DFT results

formula, symmetry, functional, calculated minimum direct band gap [eV]
AgInGeSe4, I-4, r2SCAN50, 4.257